HISS run on BaPbHf2O6 in Cm (remark: doubtful) finished: hole effective mass (harmonic mean over directions) = 3.607 m0